DFT results

compound, system, functional, remark, result
adsorbate-free amorphous HfO2, "reaction [C4H9S]* + Hf(NMe2)4 → NMe2* + [C4H9S]Hf(NMe2)3 (Hf(NMe2)4 = tetrakis(dimethylamido)hafnium) at a full inhibitor layer of butanethiol (bound by BuSH → C4H9S* + H*; 0.8 per nm²), 1.19 nm² slab cell, gas phase at 10 Pa", transition-state theory on optB88-vdW//r2SCAN+rVV10, not checked against measurements; no saddle was found; one patch of a glass that a learned potential made; the products lie above the transition state; with estimated vibrations, log10 of the reaction probability per collision (250 °C) -2.6
bare TiN(100) slab, "reaction [C4H7O2]* + MoCl5 → Cl* + [C4H7O2]MoCl4* at a full inhibitor layer of butanoic acid (bound by nPrCOOH → C4H7O2* + ½ H2; 5.6 per nm²), 1.78 nm² slab cell, gas phase at 10 Pa", transition-state theory on r2SCAN+rVV10, "not checked against measurements; each molecule is taken to wait as the bound ion; from a constrained structure, not a true saddle; with estimated vibrations", log10 of the reaction probability per collision (400 °C) -19.8
clean Cu(110), "reaction MoO2Cl2 → MoO2Cl* + Cl* at a full inhibitor layer of aniline (bound by aniline → C6H6N* + ½ H2; 3.7 per nm²), less one molecule per cell,, 1.08 nm² slab cell, gas phase at 10 Pa", transition-state theory on rev-vdW-DF2//r2SCAN+rVV10, not checked against measurements; an upper limit; with estimated vibrations, log10 of the reaction probability per collision (400 °C) -0.7
bare W(110), "reaction Mo(C6H6)2 → C12H11Mo* + H* (by C-H scission) at a full inhibitor layer of butanethiol (bound by BuSH → C4H9S* + ½ H2; 6.1 per nm²), 1.48 nm² cell, gas at 10 Pa", transition-state theory on r2SCAN+rVV10, "not checked against measurements; a structure isn't fully relaxed; from a constrained structure, not a true saddle; the inhibitors move aside, over an unknown barrier; with estimated vibrations", log10 of the reaction probability per collision (250 °C) -61.1